{"compound": "ZrO2 + 12.5 at.% Y + 6.25 at.% Mo (cation basis), orthorhombic Pbca, antipolar", "system": "stress-free, one quasi-random Zr26Y4Mo2O64 cell", "method": "r²SCAN+rVV10", "effective coordination number of O": 3.3, "mean bond length of O [Å]": 2.133}
{"compound": "gaseous WClBr2", "system": "name: dibromochlorotungsten", "method": "ωB97X-D3(BJ)", "W-Cl distance [Å]": 2.246, "W-Br distance (center to ligand) [Å]": 2.386, "Br-W-Br angle [degrees]": 120, "Br-W-Cl angle [degrees]": 120}
{"compound": "amorphous SiO2 with one OH group to six Si (modelled as Si36O75H6)", "system": "reaction Si-O + HCl → Si-Cl + H-O of one molecule with one Si-O bond, at one 1.61 Å bond picked for a low transition state, with the attacked Si bonded to 4 O, and the leaving O to 2 Si at an angle of 140° to the bond", "method": "r²SCAN+rVV10", "remark": "this method missed its lab check on reaction energies; the glass is a bond-switching model", "free energy of reaction (each gas at 1 bar, 25 °C) [eV]": 0.89, "free energy of reaction (each gas at 1 bar, 400 °C) [eV]": 1.44, "free energy of reaction (each gas at 1 bar, 900 °C) [eV]": 2.14}
{"compound": "TaAs", "space_group": "No. 109", "system": "freestanding 1.12 nm (112) film, 10 atomic layers, unlike faces with the top one Ta-terminated", "method": "DFT (r2SCAN)", "remark": "magnetic here, unlike the bulk, perhaps spuriously", "relaxed interlayer spacing (layers 1 and 2 from the top, negative as they have swapped) [Å]": -0.158, "relaxed interlayer spacing (layers 2 and 3 from the top) [Å]": 2.071, "relaxed interlayer spacing (layers 3 and 4 from the top) [Å]": 0.545}
{"compound": "amorphous In-Ga-Zn oxide (In:Ga:Zn = 2:1:2)", "system": "O atom (bonded to 3 In and 1 Zn at 1.95 to 2.29 Å), defect-free, quenched sample 3", "method": "LAK on r²SCAN geometries", "remark": "such values missed their lab check; a learned potential made the glass", "quadrupole coupling C_Q of ¹⁷O [MHz]": -2.26}
{"compound": "Cu in place of one Si atom 1.9 Å below the Si-terminated NbSi2(10-12) surface", "method": "r²SCAN+rVV10 on rescaled rev-vdW-DF2 geometries", "remark": "the same calculation in rev-vdW-DF2 missed its lab check on pure metals", "substitution energy (Cu taken from solid Cu, Si returned to solid Si) [eV]": 1.59, "segregation energy (from the like site 4.1 Å deep, negative if this site is favored) [eV]": -0.01}
{"compound": "an adlayer of OH on Si-terminated CoSi2(111)", "system": "1.12 nm² cell", "method": "rev-vdW-DF2", "remark": "not checked against measurements; the surface itself rearranges; lies above a mixture of thinner and denser layers in rev-vdW-DF2; the thin slab's top layer has slid", "mean formation energy per adsorbate (5.4 per nm², against H2O(g) and H2(g)) [eV]": -0.94, "mean formation energy per adsorbate (8.1 per nm², against H2O(g) and H2(g)) [eV]": -1.03, "mean formation energy per adsorbate (9.9 per nm², against H2O(g) and H2(g)) [eV]": -0.98}
{"compound": "Si(111), Cl-capped at every top Si atom, with F in place of 7.8 Cl per nm²", "system": "removal of one surface atom as SiF(g), 1.15 nm² cell", "method": "rev-vdW-DF2//r²SCAN+rVV10", "remark": "not checked against measurements; an upper bound", "removal energy (at the easiest site found, with any ligands taken from the surface) [eV]": 5.43}